Simulation summary

Crystal & Space group & Case & Functional & Remark & Result \\
\hline
ordered GaP$_{0.5}$Sb$_{0.5}$ & P3m1, no. 156 & S substitutional on Sb (site 2 of 2), 1 in 8 & r2SCAN & doubtful & substitution energy E$_{sub}$ -0.37 eV \\
CaBi$_{2}$ZrO$_{6}$ & R3, no. 146 & Sn substitutional on Bi (site 2 of 2), 1 in 8 & PBEsol & - & substitution energy E$_{sub}$ 0.51 eV \\
TiRh$_{2}$ & Pnma, no. 62 & (001) surface, 15.6 Å film & LDA & doubtful: it includes the strain energy of another functional's geometry & surface energy per unit area 2.70 J/m2 \\
SnNb$_{2}$MoS$_{8}$ & P3m1, no. 156 & - & HSE06 & - & electronic DOS in a window of about ±0.4 eV centered on the Fermi energy 0.148 states/eV per atom; spin polarization around the Fermi energy -64.39 %; largest local spin magnetic moment μ$_{spin}$ 0.596 μB \\
Li$_{4}$SnPbS$_{4}$Se$_{2}$ & Cm, no. 8 & - & LAK & - & heat of formation -0.97 eV/atom \\
ordered Mg$_{0.1}$Cd$_{0.1}$Zn$_{0.8}$Te & P1, no. 1 & neutral H interstitial defect, 40-atom cell, from the pure elements & WC & doubtful: it includes the strain energy of another functional's geometry & formation energy E$_{f}$ 1.64 eV \\
In$_{2}$AlP$_{2}$As & Cm, no. 8 & neutral missing Al atom (next to 1 As and 3 P), 36-atom cell & PBEsol & doubtful & net magnetic moment of the simulation cell (spin only) 0.491 μB; largest local spin magnetic moment μ$_{spin}$ 0.073 μB \\
Ga$_{2}$Te$_{5}$ & I4/m, no. 87 & vanadium substitutional on Ga, 1 in 8 & PBEsol & - & substitution energy E$_{sub}$ 1.18 eV \\
Y$_{5}$GeTe$_{4}$ & I4/m, no. 87 & (001) surface, 9.0 Å film & HSE06 & - & electronic DOS in a window of about ±0.2 eV centered on the Fermi energy 0.384 states/eV per atom \\
MoGeO2 & R-3m & (11-20) surface, 8.4 Å film & r2SCAN & - & electronic DOS in a window of about ±0.2 eV centered on the Fermi energy 0.261 states/eV per atom \\
K$_{2}$Ag$_{2}$GeS$_{4}$ & Fddd, no. 70 & (001) surface, 10.4 Å film & r2SCAN & - & conduction band minimum below the vacuum level 2.53 eV \\
PtAg$_{5}$ & P$\bar{6}$2m, no. 189 & - & r2SCAN & - & heat of formation -0.01 eV/atom \\